Calculated properties

| Compound | Space group | Method | Remark | Result |
|---|---|---|---|---|
| YNi2Ga | No. 194 | r2SCAN | - | E_form -0.55 eV atom⁻¹ |
| Y2MgAl | No. 225 | r2SCAN | - | V/N 25.0 Å³ per atom |
| W2TeSe3 | Pm | r2SCAN+rVV10 | - | unscreened plasma frequency 0.57 eV; square root of the mean-square Fermi velocity 2.00 ×10⁵ m/s; resistivity–mean free path product (ρλ) 333 ×10⁻¹⁶ Ω m²; ωp,min 0.29 eV; maximum plasma frequency 0.68 eV; resistivity–mean free path product along the best axis 231 ×10⁻¹⁶ Ω m² |
| SrMg5Ni2 | No. 71 | r2SCAN | - | stiffness coefficient c11 63.9 GPa; stiffness coefficient c12 34.1 GPa; stiffness coefficient c13 32.1 GPa; stiffness coefficient c22 85.9 GPa; stiffness coefficient c23 29.1 GPa; stiffness coefficient c33 59.8 GPa |
| PdSnSb | No. 14 | r2SCAN | metallic, and in good metals electrons carry most of the heat | ratio of bulk modulus to shear modulus 2.29; speed of longitudinal sound waves 4.10 km/s; transverse sound velocity 2.15 km/s; mean sound velocity vm 2.41 km/s; characteristic Debye temperature Θ 252 K; κL,min 0.58 W/(m K) |
| In2Te3 (indium(III) telluride) | No. 12 | r2SCAN+rVV10 | - | volume-normalized absorption cross section of a small nanosphere in water (400–700 nm) 8.3 μm²/μm³; volume-normalized absorption cross section of a small nanosphere in water (700–1350 nm) 2.6 μm²/μm³ |
| K3(B12H12)Cl | R-3m | r2SCAN | - | VB1–VB2 splitting 0.00 eV |
| RbMgUCl6 | No. 163 | r2SCAN+U | - | ΔE_hull 41 meV/atom; theoretical density 3.14 g/cm^3 |
| BaYGa2 | No. 123 | r2SCAN | - | interband imaginary permittivity ε″ at 0.5 eV 22; interband imaginary permittivity ε″ at 0.75 eV 15; interband imaginary permittivity ε″ at 1 eV 15; interband imaginary permittivity ε″ at 1.25 eV 18; interband imaginary permittivity ε″ at 1.5 eV 21; interband imaginary permittivity ε″ at 2 eV 24 |
| Sc3Ag4Zn4 | No. 71 | r2SCAN | - | number of 3d electrons per scandium atom in filled states 2.0; occupied Sc 3d band centre relative to EF -1.64 eV; number of 4d electrons per silver atom in filled states 9.8; occupied Ag 4d band centre relative to EF -5.15 eV; number of 3d electrons per zinc atom in filled states 10; occupied Zn 3d band centre relative to EF -7.34 eV |
| Pd2In | No. 62 | r2SCAN | - | mean Bader effective charge QB of Pd -0.38 e; mean Bader effective charge QB of In 0.76 e |
| ZrCuAg | No. 187 | r2SCAN | - | width of the energy range where the principal components of Re ε differ in sign 0.00 eV; interband ε2 averaged over 800–2500 nm 32 |
| RbLiLa2Te4 | No. 63 | r2SCAN+rVV10 | - | absolute value of the nuclear quadrupole coupling constant of lithium 0.049 MHz; max. NQR freq. (Li) 0.025 MHz; principal component of the electric field gradient at the lanthanum site -1.96 ×10²¹ V/m²; asymmetry parameter η of the La EFG tensor 0.94; absolute value of the nuclear quadrupole coupling constant of lanthanum 9.76 MHz; max. NQR freq. (La) 1.89 MHz |
| TaMnGa | No. 74 | r2SCAN | - | mean Bader basin volume V_Bader of Ta 17.1 Å^3; mean Bader basin volume V_Bader of Mn 12.9 Å^3; mean Bader basin volume V_Bader of Ga 14.7 Å^3 |
| TaNb | Fd-3m | r2SCAN | - | CIELAB lightness L* 73; color coordinate a* 2; color parameter b* -5; colour coordinate C* (CIELAB) 5 |
| BaSrRh2Si2 | P4mm | r2SCAN+rVV10 | - | reflection dip wavelength λ_dip 440 nm; reflectance at the dip 29 % |
| Ti3PtN | No. 167 | r2SCAN | - | reflectivity (450 nm) 45 %; reflectivity (550 nm) 48 %; reflectivity (633 nm) 49 %; reflectivity (650 nm) 50 % |
| Hf2Ta3Ge4 | No. 14 | r2SCAN | - | number of 4p electrons per germanium atom in filled states 2.9; occupied Ge 4p band centre relative to EF -4.33 eV |
| SrRu2Al9 | P6/mmm | r2SCAN | - | number of 4d electrons per ruthenium atom in filled states 7.8; occupied Ru 4d band centre relative to EF -2.73 eV; number of 3p electrons per aluminum atom in filled states 2.1; occupied Al 3p band centre relative to EF -3.12 eV |
| SrAl7 | No. 225 | r2SCAN | - | interband imaginary permittivity ε″ at 0.5 eV 153; interband imaginary permittivity ε″ at 0.75 eV 57; interband imaginary permittivity ε″ at 1 eV 39; interband imaginary permittivity ε″ at 1.25 eV 60; interband imaginary permittivity ε″ at 1.5 eV 56; interband imaginary permittivity ε″ at 2 eV 32 |
| Mn2TiSi | P4/mmm | r2SCAN | - | spontaneous magnetization 0.73 T; electron spin polarisation at εF -46 % |
| Ruddlesden-Popper SrSm2Al2O7 | - | r2SCAN | - | electron effective mass 0.61 m_0 |
| Li3MnRuO6 | No. 5 | r2SCAN+U | - | E_form -1.88 eV atom⁻¹ |
| MoC3OS2Cl7 | No. 7 | r2SCAN+U+rVV10 | - | hole mass mh at 11 degrees from [101] 23 m_0; hole mass mh at 12 degrees from [10−1] 30 m_0 |